First-principles data

low-density amorphous structure of InGaZnO₄ at 4.75 grams per cubic centimetre, H atom (neighbours Zn at 1.82 Å (which has 3 O), In at 1.88 Å (5 O); nearest O at 2.66 and 2.69 Å) at an O vacancy holding two H (charge 0; as two H on metals; the missing O was bonded to 1 In and 3 Zn; nearest metals Zn at 1.9 Å, In at 2.0 Å, Zn at 2.1 Å, Zn at 2.9 Å and Zn at 3.1 Å) by LAK on r²SCAN geometries (remark: such values missed their lab check, which had only other elements; a learned potential made the glass) -> electric quadrupole coupling constant C_Q of the ²H nucleus 0.059 MHz, asymmetry ηQ of the quadrupole coupling tensor 0.19
a-HfO₂ with OH coverage of 6.7 nm⁻², surface O atom (bonded to H and Hf, and to Ga of the adsorbate; donating an H bond to O; 1.3 Å below the adsorbate-free surface's top heavy atom) beside intact adsorbed GaEt3, surface coverage 0.84 nm⁻² by r²SCAN ΔSCF on r²SCAN+rVV10 geometries (remark: its lab check passed, but had no case like this; one small patch, and a learned potential made the glass) -> oxygen 1s ionisation energy referred to the adsorbate-free surface's vacuum level after calibration against a single measured line 535.63 eV, O 1s binding energy shift relative to the substrate peak 1.28 eV, initial-state contribution to the O 1s core-level shift relative to the substrate peak 0.49 eV, final-state term of ΔEB(O 1s) relative to the substrate peak 0.79 eV